Simulation summary

monoclinic HfO2 (P21/c), Os on Hf's site, net spin 2 μB at charge +2 and 3 μB at charge +1
functional: DD-r2SCAN
configuration-coordinate difference ΔQ between the q = +2 and q = +1 equilibrium geometries: 4.74 amu^½ Å
largest atomic displacement between the +2 and +1 charge states: 0.46 angstrom

β-Si<sub>3</sub>N<sub>4</sub>, iridium incorporated on the silicon sublattice, net magnetization 1 μB (q = -4), 0 μB (q = -5)
functional: DD-r2SCAN
remark: an unsure charge correction
configuration-coordinate difference ΔQ between the q = -4 and q = -5 equilibrium geometries: 2.01 amu^½ Å
largest atomic displacement between the -4 and -5 charge states: 0.13 angstrom